Task: estimate the r²SCAN+rVV10 result for cubic FeS$_{2}$ (100) on cubic BeSe (110).
Answer: work of separation 0.538 J/m2, minimum distance across the interface d$_{min}$ 2.15 Å and interfacial dipole -0.338 eV

Task: estimate the r²SCAN+rVV10 result for orthorhombic RuAs$_{2}$ (010) on cubic AlP (110).
Answer: work of separation 1.76 J/m2, minimum distance across the interface d$_{min}$ 2.48 Å and interfacial dipole -0.290 eV

Q: What does r²SCAN+rVV10 give for Fm-3m Pd(100) on Pm-3m BaZrO3(100) (remark: this method failed a lab check: work of separation)?
A: The work of separation is 1.49 J/m2.

Task: estimate the r²SCAN+rVV10 result for hexagonal Zr (0001) on hexagonal ScAl$_{3}$C$_{3}$ (10$\bar{1}$0) (remark: this method failed a lab check: work of separation).
Answer: work of separation 2.01 J/m2

Task: estimate the r²SCAN+rVV10 result for cubic LaSe (100) on orthorhombic Mo$_{2}$C (101).
Answer: work of separation 2.02 J/m2, minimum distance across the interface d$_{min}$ 2.54 Å and Φ(LaSe) − Φ(Mo$_{2}$C) -2.07 eV

Task: estimate the r²SCAN+rVV10 result for cubic TaIr$_{3}$ (100) on orthorhombic MgB$_{7}$ (010) (remark: this method failed a lab check: work of separation).
Answer: work of separation 3.20 J/m2

Task: estimate the r²SCAN+rVV10 result for hexagonal InN (10$\bar{1}$0) on tetragonal BaTe$_{2}$ (101).
Answer: work of separation 1.36 J/m2, minimum distance across the interface d$_{min}$ 2.18 Å and interfacial dipole 0.471 eV

Q: What does r²SCAN+rVV10 give for Pm-3m KMgH3(110) on I-42d CuGaSe2(110)?
A: The work of separation is 1.02 J/m2, the minimum distance across the interface d$_{min}$ is 1.60 Å and the interfacial dipole is -1.77 eV.

Task: estimate the r²SCAN+rVV10 result for fcc Au (110) on cubic Rb$_{2}$PbCl$_{6}$ (110) (remark: this method failed a lab check: work of separation).
Answer: work of separation 1.05 J/m2

Task: estimate the r²SCAN+rVV10 result for anti-Ruddlesden-Popper Ca$_{4}$P$_{2}$O (001) on cubic RuSi (100).
Answer: work of separation 2.27 J/m2, minimum distance across the interface d$_{min}$ 2.41 Å and interfacial dipole -1.61 eV

Task: estimate the r²SCAN+rVV10 result for hexagonal Zn (0001) on trigonal BaMg$_{2}$As$_{2}$ (0001) (remark: this method failed a lab check: work of separation).
Answer: work of separation 1.02 J/m2

Task: estimate the r²SCAN+rVV10 result for fcc Al (110) on perovskite YScO$_{3}$ (100), coincidence cell 2 (remark: this method failed a lab check: work of separation).
Answer: work of separation 1.62 J/m2